Simulation summary

According to r2SCAN+rVV10, Th(NO$_{3}$)$_{2}$(OH)$_{2}$·2H$_{2}$O (C2/c, monoclinic) has a mean net atomic charge of Th from Bader analysis of 2.92 e, a mean net atomic charge of N from Bader analysis of 0.90 e, a mean net atomic charge of H from Bader analysis of 0.63 e and a mean net atomic charge of O from Bader analysis of -0.85 e.
According to r2SCAN+U, Cu$_{8}$FeO$_{22}$Sr$_{6}$Y$_{3}$ (P2/m, monoclinic) has a mean net atomic charge of Sr from Bader analysis of 1.62 e, a mean net atomic charge of Y from Bader analysis of 2.24 e, a mean net atomic charge of Cu from Bader analysis of 1.15 e, a mean net atomic charge of Fe from Bader analysis of 1.94 e and a mean net atomic charge of O from Bader analysis of -1.26 e.